Relaxed structures from a DFT study of B on Si's site next to Si on N's site in Si3N4 (P63/m)

They can include metastable forms and reference structures, such as a clean host or a free molecule. Learned potentials proposed many of the starting structures, and made any amorphous part.

A periodic cell (BN95Si72, charge -1, net moment 1 μB), relaxed in HSE06:
168
Lattice="0 -13.173 0 11.4082 -6.5865 0 -3.8027 6.5865 11.6245" pbc="T T T"
N 8.71 -15.412 0.728
B 5.732 -14.469 0.727
Si 10.044 -14.333 0.731
N 5.395 -12.922 0.726
N 8.963 -11.218 0.727
N 1.39 -11.12 0.728
Si -0.22 -10.489 0.729
Si 7.389 -10.492 0.724
N 0.009 -8.784 0.732
N 7.612 -8.783 0.723
N 4.822 -8.736 0.731
Si 1.596 -8.127 0.736
Si 9.194 -8.107 0.719
Si 6.241 -7.74 0.727
N 1.344 -6.415 0.732
N 9.027 -6.38 0.724
N 5.204 -4.862 0.728
Si 3.603 -4.217 0.729
N 0.862 -2.136 0.722
Si 3.996 -2.126 0.728
Si 2.172 -1.009 0.725
N 6.374 -14.963 2.108
N 10.408 -17.602 2.189
Si 7.84 -15.823 2.166
N 9.989 -13.386 2.187
N 2.198 -13.286 2.217
Si 5.215 -12.009 2.154
Si 9.793 -11.667 2.181
Si 2.198 -11.575 2.197
N 3.816 -10.968 2.173
N 6.588 -10.944 2.196
Si 4.025 -9.254 2.188
N 9.995 -8.571 2.194
N 2.436 -8.548 2.2
N 6.255 -6.827 2.208
Si 1.324 -5.49 2.202
Si 8.992 -5.428 2.18
Si 6.052 -5.11 2.19
N 2.781 -4.594 2.214
N -0.024 -4.408 2.186
N 7.615 -4.382 2.182
Si 0.164 -2.692 2.187
Si 5.432 -14.665 3.529
N 8.663 -15.386 3.643
Si 10.028 -14.331 3.644
N 5.188 -12.948 3.615
N 8.973 -11.214 3.639
Si -0.221 -10.49 3.649
Si 7.397 -10.492 3.645
N -0.006 -8.783 3.645
Si 9.189 -8.101 3.645
N 9.019 -6.376 3.638
N 5.192 -4.614 3.62
Si 3.591 -3.927 3.595
N 1.018 -2.203 3.622
N 3.806 -2.186 3.56
Si 2.4 -1.14 3.599
N 1.388 -11.118 3.663
N 4.818 -8.756 3.65
N 7.611 -8.785 3.677
Si 1.585 -8.126 3.662
Si 6.233 -7.756 3.656
N 1.344 -6.416 3.667
N 6.233 -1.958 5.031
Si 5.175 -12.018 5.071
Si 2.207 -11.641 5.092
N 3.8 -10.973 5.094
N 6.582 -10.999 5.09
Si 4.008 -9.259 5.102
N 2.426 -8.552 5.122
N -1.418 -6.795 5.098
N 6.194 -6.79 5.098
Si 1.377 -5.441 5.096
Si 8.985 -5.428 5.091
Si -1.593 -5.072 5.089
Si 6.013 -5.063 5.083
N -0.002 -4.395 5.093
N 2.786 -4.419 5.067
N 7.603 -4.392 5.091
Si 0.213 -2.681 5.084
Si 7.816 -2.674 5.072
N -1.369 -1.968 5.09
N 2.376 -0.2 5.068
N -1.017 2.171 5.103
N 8.621 -15.352 6.534
N 5.206 -12.97 6.523
N 8.979 -11.2 6.535
Si 7.392 -10.5 6.539
N 7.604 -8.782 6.55
Si 9.197 -8.105 6.541
Si 6.219 -7.742 6.548
N 9.014 -6.381 6.539
N 5.174 -4.612 6.534
Si 3.586 -3.912 6.521
N 1.023 -2.178 6.533
N 3.802 -2.195 6.498
Si 5.397 -1.521 6.492
Si 2.422 -1.15 6.518
N 1.372 -11.2 6.55
Si -0.214 -10.499 6.56
N -0.003 -8.781 6.571
N 4.817 -8.762 6.552
Si 1.592 -8.106 6.586
Si -1.387 -7.741 6.553
N 1.407 -6.381 6.557
Si 5.18 -12.021 7.979
N 3.801 -10.98 7.987
N 6.587 -11.008 7.986
Si 4.011 -9.262 8.011
N 2.427 -8.547 8.048
N -1.427 -6.789 8.005
N 6.185 -6.791 7.994
Si 1.377 -5.43 8.006
Si -1.593 -5.056 7.991
Si 6.009 -5.068 7.987
N -0.001 -4.387 7.988
N 2.781 -4.409 7.978
N 7.601 -4.394 7.987
Si 0.213 -2.674 7.987
Si 7.813 -2.679 7.983
N -1.368 -1.964 7.988
N 6.23 -1.967 7.96
N 2.393 -0.205 7.976
Si -2.428 1.15 7.996
Si 2.21 1.522 7.998
N -1.017 2.171 8.015
Si 7.385 -10.491 9.437
N 4.86 -8.8 9.439
N 7.599 -8.783 9.449
Si 6.224 -7.744 9.445
N 5.169 -4.625 9.437
N -2.414 -4.532 9.419
Si 3.593 -3.905 9.425
N 1.02 -2.17 9.438
N 3.808 -2.199 9.388
Si -2.217 -1.539 9.441
Si 5.386 -1.516 9.411
Si 2.433 -1.168 9.42
N -2.46 0.172 9.423
N 5.215 0.208 9.433
N -2.789 4.386 9.446
N 0.002 -8.772 9.518
Si -1.405 -7.728 9.474
N 1.388 -6.36 9.461
N 1.388 1.97 9.46
Si -0.211 2.66 9.487
Si 1.629 -8.078 9.55
Si 5.189 -12.016 10.892
N 3.813 -10.969 10.895
N 6.605 -11.017 10.895
Si 4.036 -9.237 10.916
N 6.185 -6.799 10.9
N -1.605 -6.7 10.857
Si 1.414 -5.422 10.923
Si 5.99 -5.079 10.896
Si -1.604 -4.989 10.884
N 0.014 -4.382 10.908
N 2.786 -4.357 10.877
N 7.581 -4.408 10.894
Si 0.224 -2.668 10.9
Si 7.768 -2.691 10.882
N -1.364 -1.961 10.898
N 6.191 -1.984 10.868
N 2.453 -0.241 10.869
Si -2.479 1.098 10.887
Si 2.249 1.476 10.89
N -1.022 1.994 10.869
N 2.571 -8.377 10.972

A periodic cell (BN95Si72, charge -1, net moment 1 μB), relaxed in HSE06:
168
Lattice="0 -13.173 0 11.4082 -6.5865 0 -3.8027 6.5865 11.6245" pbc="T T T"
N 8.64 -15.402 0.718
Si 5.4 -14.708 0.721
Si 10.024 -14.347 0.724
N 5.214 -12.982 0.724
N 8.983 -11.219 0.712
Si 7.397 -10.522 0.706
N 4.823 -8.785 0.734
N 7.583 -8.817 0.714
Si 1.617 -8.085 0.732
Si 9.147 -8.075 0.711
Si 6.221 -7.753 0.729
N 1.422 -6.361 0.726
N 8.785 -6.4 0.698
N 5.128 -4.634 0.741
Si 3.568 -3.897 0.738
N 1.011 -2.159 0.718
N 3.794 -2.183 0.728
Si 2.415 -1.135 0.723
N 1.496 -11.117 0.788
N 0.027 -8.747 0.781
Si -0.126 -10.47 0.897
Si 8.962 -5.44 2.13
Si 7.817 -15.861 2.18
N 6.233 -15.145 2.181
N 2.399 -13.373 2.188
N 9.985 -13.388 2.175
Si 5.207 -12.037 2.183
Si 9.817 -11.661 2.163
Si 2.264 -11.644 2.22
N 3.85 -10.983 2.226
N 6.609 -11.028 2.159
Si 4.029 -9.267 2.19
N 2.451 -8.542 2.189
N 10.024 -8.527 2.157
N 6.157 -6.801 2.184
Si 1.374 -5.421 2.181
Si 6 -5.074 2.176
N -0.008 -4.382 2.168
N 2.764 -4.391 2.193
N 7.585 -4.388 2.189
Si 0.194 -2.658 2.165
N 10.395 -17.605 2.291
N 8.621 -15.348 3.636
Si 5.395 -14.701 3.637
Si 10.031 -14.339 3.63
N 5.216 -12.981 3.638
N 8.991 -11.2 3.613
Si 7.404 -10.501 3.597
N 4.83 -8.77 3.646
N 7.606 -8.785 3.615
Si 1.598 -8.11 3.636
Si 9.192 -8.091 3.616
Si 6.224 -7.742 3.632
N 1.407 -6.383 3.628
N 8.993 -6.375 3.623
N 5.171 -4.618 3.635
Si 3.589 -3.911 3.638
N 1.013 -2.168 3.619
N 3.801 -2.197 3.638
Si 2.421 -1.154 3.634
N 1.4 -11.193 3.664
Si -0.201 -10.514 3.701
N 0.007 -8.791 3.655
N 6.596 -11.014 5.031
Si 5.188 -12.028 5.093
Si 2.223 -11.654 5.112
N 3.812 -10.982 5.105
Si 4.021 -9.268 5.094
N 2.435 -8.561 5.089
N -1.403 -6.796 5.078
N 6.197 -6.793 5.087
Si 1.385 -5.435 5.083
Si 8.98 -5.435 5.078
Si -1.578 -5.069 5.059
Si 6.015 -5.067 5.082
N 0.01 -4.392 5.062
N 2.786 -4.415 5.089
N 7.604 -4.388 5.087
Si 0.211 -2.673 5.071
Si 7.812 -2.673 5.089
N -1.371 -1.96 5.07
N 6.226 -1.973 5.095
N 2.395 -0.207 5.089
N -1.019 2.164 5.133
N 8.616 -15.339 6.542
N 5.197 -12.966 6.549
N 9.008 -11.193 6.505
Si 7.406 -10.513 6.465
N 0.002 -8.784 6.547
N 4.824 -8.764 6.544
N 7.612 -8.79 6.508
Si 1.597 -8.116 6.541
Si 9.201 -8.104 6.527
Si -1.381 -7.743 6.535
Si 6.229 -7.749 6.536
N 1.418 -6.393 6.53
N 9 -6.38 6.539
N 5.181 -4.616 6.534
Si 3.597 -3.913 6.538
N 1.024 -2.183 6.52
N 3.8 -2.198 6.543
Si 5.387 -1.509 6.55
Si 2.419 -1.156 6.54
N 1.373 -11.202 6.556
Si -0.211 -10.5 6.567
N 6.595 -11.019 7.875
Si -1.539 -5.058 7.95
N 0.046 -4.396 7.942
Si 5.163 -12.029 8.041
N 3.786 -10.976 7.993
Si 4.018 -9.276 7.997
N 2.434 -8.558 7.996
N -1.403 -6.787 7.981
N 6.181 -6.8 7.99
Si 1.405 -5.449 7.984
Si 6.01 -5.073 7.988
N 2.806 -4.438 7.985
N 7.594 -4.381 7.99
Si 0.224 -2.679 7.977
Si 7.799 -2.658 7.998
N -1.353 -1.953 7.976
N 6.218 -1.944 8.008
N 2.355 -0.215 7.989
Si -2.433 1.165 7.988
Si 2.201 1.512 8.011
N -1.041 2.194 8.002
Si 7.479 -10.469 9.27
N 7.632 -8.746 9.383
Si 6.221 -7.759 9.442
Si -1.388 -7.722 9.445
N 1.412 -6.395 9.442
N 5.179 -4.633 9.441
N -2.307 -4.53 9.381
Si 3.593 -3.935 9.443
N 1.019 -2.199 9.433
N 3.779 -2.23 9.449
Si -2.186 -1.497 9.433
Si 2.418 -1.167 9.443
N -2.383 0.226 9.445
N 1.326 1.953 9.443
N -2.792 4.428 9.445
N -0.008 -8.77 9.451
N 4.839 -8.815 9.459
Si 1.598 -8.122 9.453
Si 5.344 -1.489 9.455
N 4.985 0.185 9.473
Si -0.234 2.689 9.453
Si 6.587 -11.545 10.895
N 3.719 -11.076 10.902
Si 4.014 -9.38 10.9
N 2.438 -8.595 10.9
N -1.425 -6.762 10.896
N 6.201 -6.807 10.895
Si 1.381 -5.445 10.895
Si 6.018 -5.077 10.889
Si -1.586 -5.025 10.897
N 2.793 -4.451 10.888
N 0.021 -4.391 10.896
N 7.598 -4.379 10.892
Si 0.22 -2.676 10.896
Si 7.791 -2.652 10.894
N 6.208 -1.953 10.895
N -1.359 -1.946 10.895
N 2.303 -0.241 10.899
B 4.802 1.034 10.899
Si -2.427 1.173 10.898
Si 2.138 1.481 10.904
N -1.039 2.203 10.906

A periodic cell (BN95Si72, charge -2), relaxed in HSE06:
168
Lattice="0 -13.173 0 11.4082 -6.5865 0 -3.8027 6.5865 11.6245" pbc="T T T"
N 8.695 -15.411 0.727
Si 5.584 -14.577 0.722
Si 10.036 -14.323 0.728
N 5.314 -12.856 0.721
N 8.973 -11.213 0.722
N 1.382 -11.104 0.73
Si -0.232 -10.49 0.733
Si 7.391 -10.498 0.717
N -0.009 -8.786 0.727
N 7.6 -8.788 0.723
N 4.817 -8.735 0.723
Si 1.576 -8.118 0.728
Si 9.192 -8.126 0.724
Si 6.234 -7.736 0.721
N 1.297 -6.427 0.727
N 9.037 -6.397 0.728
N 5.126 -4.806 0.725
B 3.613 -4.319 0.726
Si 3.741 -2.412 0.715
N 0.778 -2.063 0.728
Si 2.185 -1.036 0.727
N 2.875 -4.66 2.116
N 10.395 -17.6 2.197
Si 7.884 -15.87 2.194
N 6.414 -15.014 2.214
N 9.968 -13.384 2.188
N 2.217 -13.268 2.211
Si 5.185 -11.979 2.181
Si 9.818 -11.657 2.179
Si 2.184 -11.57 2.2
N 6.589 -10.959 2.192
N 3.798 -10.944 2.186
Si 4.013 -9.234 2.178
N 9.969 -8.596 2.208
N 2.427 -8.537 2.184
N 6.246 -6.819 2.195
Si 1.389 -5.469 2.167
Si 8.985 -5.446 2.184
Si 6.004 -5.095 2.151
N 0.002 -4.404 2.182
N 7.609 -4.406 2.171
Si 0.16 -2.682 2.184
Si 3.596 -3.946 3.525
Si 5.407 -14.693 3.592
Si 10.038 -14.323 3.649
N 5.185 -12.956 3.62
N 8.98 -11.209 3.636
Si 7.399 -10.497 3.642
N 0 -8.776 3.633
N 4.816 -8.749 3.637
Si 1.586 -8.107 3.643
Si 6.228 -7.745 3.642
N 1.34 -6.402 3.646
N 9.019 -6.384 3.646
N 5.207 -4.605 3.614
N 1.015 -2.191 3.617
Si 2.425 -1.155 3.572
N 8.696 -15.407 3.663
N 1.38 -11.112 3.67
Si -0.226 -10.482 3.659
N 7.598 -8.787 3.678
Si 9.179 -8.11 3.653
N 3.812 -2.21 3.693
N 2.792 -4.432 5.033
Si 5.173 -12.023 5.078
Si 2.202 -11.648 5.093
N 3.799 -10.974 5.092
N 6.584 -11.006 5.088
Si 4.009 -9.259 5.085
N 2.433 -8.543 5.095
N -1.421 -6.791 5.104
N 6.197 -6.786 5.088
Si 1.379 -5.435 5.073
Si 8.989 -5.43 5.097
Si -1.589 -5.067 5.089
Si 6.017 -5.056 5.067
N -0.002 -4.389 5.091
N 7.611 -4.391 5.093
Si 0.218 -2.675 5.076
Si 7.831 -2.675 5.092
N -1.372 -1.97 5.095
N 6.253 -1.952 5.069
N 2.379 -0.203 5.06
N -1.013 2.168 5.117
N 5.206 -12.973 6.531
N 8.98 -11.201 6.537
Si 7.394 -10.501 6.538
N 0.002 -8.782 6.532
N 4.829 -8.767 6.531
N 7.606 -8.783 6.548
Si 9.198 -8.103 6.544
Si 6.224 -7.739 6.536
N 1.399 -6.38 6.536
N 9.01 -6.38 6.546
N 5.177 -4.609 6.521
Si 3.584 -3.913 6.49
N 1.025 -2.175 6.53
N 3.803 -2.196 6.53
Si 5.398 -1.527 6.516
Si 2.427 -1.148 6.512
N 8.633 -15.352 6.552
N 1.377 -11.198 6.555
Si -0.213 -10.499 6.584
Si 1.594 -8.105 6.552
Si -1.377 -7.738 6.566
Si 5.181 -12.023 7.984
N 3.808 -10.979 7.984
N 6.588 -11.01 7.985
Si 4.024 -9.264 7.989
N 2.45 -8.535 8
N -1.422 -6.791 8.02
N 6.182 -6.787 7.983
Si 1.374 -5.433 7.986
Si -1.595 -5.064 7.997
Si 6.013 -5.06 7.976
N -0.002 -4.386 7.983
N 2.784 -4.417 7.96
N 7.603 -4.389 7.984
Si 0.212 -2.672 7.982
Si 7.823 -2.674 8.002
N -1.367 -1.959 7.989
N 6.233 -1.97 7.976
N 2.396 -0.202 7.974
Si -2.422 1.155 8.007
Si 2.213 1.525 8.005
N -1.009 2.157 8.042
Si 7.38 -10.483 9.437
N 0.013 -8.796 9.372
N 4.893 -8.823 9.415
N 7.605 -8.776 9.446
Si 6.234 -7.736 9.436
N 1.385 -6.366 9.446
N 5.176 -4.62 9.431
N -2.422 -4.525 9.416
Si 3.595 -3.909 9.412
N 1.014 -2.162 9.433
N 3.795 -2.201 9.393
Si -2.216 -1.52 9.44
Si 5.376 -1.527 9.418
Si 2.428 -1.158 9.421
N -2.463 0.185 9.431
N 5.215 0.2 9.435
Si 1.606 -8.103 9.477
Si -1.375 -7.744 9.509
N 1.405 1.98 9.46
N -2.787 4.395 9.462
Si -0.205 2.642 9.55
Si 5.181 -12.034 10.897
N 3.806 -10.993 10.906
N 6.591 -11.015 10.895
Si 4.081 -9.283 10.884
N 2.613 -8.425 10.856
N 6.165 -6.796 10.892
N -1.584 -6.68 10.869
Si 1.384 -5.391 10.885
Si 6.014 -5.069 10.89
Si -1.617 -4.983 10.885
N -0.003 -4.356 10.889
N 2.787 -4.372 10.867
N 7.607 -4.404 10.893
Si 7.767 -2.682 10.893
Si 0.212 -2.646 10.893
N -1.375 -1.951 10.896
N 6.168 -2.01 10.865
N 2.443 -0.233 10.873
Si -2.414 1.118 10.91
Si 2.201 1.491 10.922
N -0.927 1.925 10.959
